Calculated properties

Within AM05, ordered Mg0.75Cd0.25Te in P-43m (remark: doubtful: it includes the strain energy of another functional's geometry) is found to have an alloy formation enthalpy from the F-43m parent compounds CdTe and MgTe of 1.246 meV per atom.